First-principles data

Formula  Symmetry  Case  Method  Result
rubidium lithium oxide RbLiO  P4/nmm, #129  -  PET-OMat-S (machine-learned potential)  elastic stiffness constant C11 62.27 GPa; elastic stiffness constant C12 9.38 GPa; elastic stiffness constant C13 0.43 GPa; elastic stiffness constant C33 0.69 GPa; elastic stiffness constant C44 0.20 GPa
Ge2 Si1 Ti6  P6̄2m, #189  -  WC  mean density of states in a window of roughly ±0.2 eV centred on EF 0.553 states/eV per atom
La2PdCu  P4/mmm  -  DFT-HSE06  atomic volume 25 Å3/atom
Hg1 Pb3 S3 Se1  Pmmm, #47  -  DFT-PBEsol  incompressibility 61 GPa
ordered Ga₀.₅Al₀.₅N  Cm, #8  uniaxial [100] strain of +0.75%  DFT-r2SCAN  static εr 9
ordered Ge₀.₂₅Si₀.₇₅  R3m, #160  +1.6% (0001) biaxial strain, out-of-plane dimension fixed  DFT-HSE06  calculated Eg 1.1 eV
Cd1 Mg2 O8 Pt2 Zn1  Imm2, #44  -  MACE-MPA-0+D3(BJ) (machine-learned potential)  atomic volume 12 Å3/atom
MnFeAl2  P4/mmm  +2% biaxial strain in the (100) plane  DFT (LDA)  mean density of states in a window of roughly ±0.2 eV centred on EF 0.917 states/eV per atom; avg. Fermi velocity vF 2.505 10⁵ m/s; spin polarization near the Fermi level -43.84 %; maximum spin magnetic moment on a single atom 2.048 μ_B